Calculated properties

r²SCAN + transition-state theory run on hydrogen interstitial (H_i) in low-density amorphous InGaZnO4, density 4.75 g/cc, 168-atom sample no. 6 (remark: a learned potential made the glass; the activation energy is too high, to judge by measurements) finished: log10 of the diffusion pre-exponential factor D_0 in cm²/s, charge state +1, 100 to 400 °C = -2.0
HSE06 (relaxed in HSE06) + transition-state theory with r²SCAN prefactors run on H interstitial in amorphous In-Ga-Zn-O (In:Ga:Zn = 5:1:6), 162-atom sample no. 3 (remark: a learned potential made the glass; the activation energy is too high, to judge by measurements) finished: log10 of the diffusion pre-exponential factor D_0 in cm²/s, charge state +1, 100 to 400 °C = -1.0